Simulation summary

amorphous InGaZnO4 of low density (4.75 g/cm³), O atom (bonded to 3 In and 1 Ga; 2.96 Å from the defect) at an O vacancy (charge 0; the missing O was bonded to 3 In; nearest metals In at 1.8 Å, In at 1.9 Å, In at 2.3 Å, Ga at 3.2 Å and Zn at 3.6 Å)
functional: r2SCAN meta-GGA
remark: such values missed their lab check; a learned potential made the glass
C_Q(¹⁷O): 1.00 MHz
η_Q: 0.71